Calculated properties

- monoclinic YSc2N3 [C2/m], +1.5% biaxial strain in the (001) plane, other dimensions held: r2SCAN energy difference ΔE with respect to the unstrained lattice 8.289 meV atom⁻¹, mean in-plane stress (negative in compression) 6.867 GPa
- cubic FeCoMn2 [F-43m], +2% biaxial strain in the (111) plane, other dimensions held: MEAM (force field) energy difference ΔE with respect to the unstrained lattice 11.08 meV atom⁻¹, mean in-plane stress (negative in compression) 7.191 GPa
- orthorhombic LaAsTe [Pnma], +3.6% biaxial strain in the (001) plane: PBE energy difference ΔE with respect to the unstrained lattice 24.77 meV atom⁻¹, mean in-plane stress (negative in compression) 3.611 GPa
- Li2TiO3 [C2/c], -0.8% biaxial strain in the (001) plane: CHGNet 0.3.0 (machine-learned potential) energy difference ΔE with respect to the unstrained lattice 0.657 meV atom⁻¹, mean in-plane stress (negative in compression) -1.491 GPa
- orthorhombic ordered Sc0.5In0.5N [Pmm2], -1.5% biaxial strain in the (001) plane: MACE-MPA-0 (machine-learned potential) energy difference ΔE with respect to the unstrained lattice 6.666 meV atom⁻¹, mean in-plane stress (negative in compression) -5.962 GPa
- hexagonal Fe2CoNi [P-6m2], -1% biaxial strain in the (11-20) plane: PET-OMat-S (machine-learned potential) energy difference ΔE with respect to the unstrained lattice 2.803 meV atom⁻¹, mean in-plane stress (negative in compression) -4.432 GPa
- CuH2AsO4 [Pna21], -1.5% uniaxial strain along [010], other dimensions held: PBE energy difference ΔE with respect to the unstrained lattice 0.309 meV atom⁻¹, uniaxial stress (tension positive) -0.591 GPa
- orthorhombic SbNbO4 [Pna21], -0.5% biaxial strain in the (001) plane: PBEsol energy difference ΔE with respect to the unstrained lattice 0.370 meV atom⁻¹, mean in-plane stress (negative in compression) -0.804 GPa
- tetragonal Ni4AgAuSn2 [P4/mmm], +1.5% biaxial strain in the (001) plane: MACE-MPA-0 (machine-learned potential) energy difference ΔE with respect to the unstrained lattice 1.018 meV atom⁻¹, mean in-plane stress (negative in compression) 0.786 GPa
- monoclinic Hg7SeSTe5 [Cm], +1.5% biaxial strain in the (001) plane, other dimensions held: SCAN energy difference ΔE with respect to the unstrained lattice 4.428 meV atom⁻¹, mean in-plane stress (negative in compression) 1.426 GPa
- trigonal ordered Cd0.5Hg0.5Te [P3m1], +2% biaxial strain in the (0001) plane: Stillinger-Weber (force field) energy difference ΔE with respect to the unstrained lattice 6.173 meV atom⁻¹, mean in-plane stress (negative in compression) 1.431 GPa
- ZrWMo [Imma], +0.5% biaxial strain in the (001) plane: MACE-MPA-0 (machine-learned potential) energy difference ΔE with respect to the unstrained lattice 0.742 meV atom⁻¹, mean in-plane stress (negative in compression) 1.282 GPa
- orthorhombic AuSn8Sb [C222], -1.6% biaxial strain in the (001) plane: PET-OMAD-S (machine-learned potential) energy difference ΔE with respect to the unstrained lattice 2.375 meV atom⁻¹, mean in-plane stress (negative in compression) -0.909 GPa
- monoclinic ordered AlP0.875As0.125 [Cm], +2% biaxial strain in the (010) plane: PET-OMAD-S (machine-learned potential) energy difference ΔE with respect to the unstrained lattice 7.510 meV atom⁻¹, mean in-plane stress (negative in compression) 2.808 GPa
- Na4LiBr5 [I4/mmm], +0.5% uniaxial strain along [001]: r2SCAN energy difference ΔE with respect to the unstrained lattice 0.084 meV atom⁻¹, uniaxial stress (tension positive) 0.211 GPa
- rhombohedral LuMo6S8 [R-3], +2.4% biaxial strain in the (0001) plane, other dimensions held: LDA energy difference ΔE with respect to the unstrained lattice 11.89 meV atom⁻¹, mean in-plane stress (negative in compression) 4.548 GPa
- ZrSnS4, sheet, +1.5% uniaxial strain in its plane, at right angles to a shortest lattice vector: PBEsol energy difference ΔE with respect to the unstrained lattice 1.394 meV atom⁻¹, uniaxial stress (tension positive) 0.817 N/m
- monoclinic ordered CoGe1.75Si0.25 [C2], -0.75% uniaxial strain along [100]: PET-OMat-S (machine-learned potential) energy difference ΔE with respect to the unstrained lattice 0.416 meV atom⁻¹, uniaxial stress (tension positive) -1.244 GPa
- triclinic ordered Sn0.25Ge0.25Si0.5O2 [P1], +3% biaxial strain in the (001) plane: PBE energy difference ΔE with respect to the unstrained lattice 8.407 meV atom⁻¹, mean in-plane stress (negative in compression) 3.027 GPa
- tetragonal Sr3Ti2SnO9 [P4/mmm], +2.4% uniaxial strain along [100], other dimensions held: MACE-MPA-0 (machine-learned potential) energy difference ΔE with respect to the unstrained lattice 6.226 meV atom⁻¹, uniaxial stress (tension positive) 6.217 GPa
- tetragonal BiOBr [P4/nmm], +1.5% uniaxial strain along [100], other dimensions held: r2SCAN+D3(BJ) energy difference ΔE with respect to the unstrained lattice 1.594 meV atom⁻¹, uniaxial stress (tension positive) 1.820 GPa
- trigonal Nb6WC2N5 [P3m1], +0.5% biaxial strain in the (0001) plane: LAK (remark: doubtful: it includes the strain energy of another functional's geometry) energy difference ΔE with respect to the unstrained lattice -9.257 meV atom⁻¹
- rhombohedral TiTa2NbCo8 [R3m], +0.8% uniaxial strain along [0001]: MACE-MPA-0 (machine-learned potential) energy difference ΔE with respect to the unstrained lattice 0.547 meV atom⁻¹, uniaxial stress (tension positive) 1.726 GPa
- CdInGaO4 [Imma], -2.25% biaxial strain in the (100) plane, other dimensions held: PBE (remark: doubtful) energy difference ΔE with respect to the unstrained lattice 15.34 meV atom⁻¹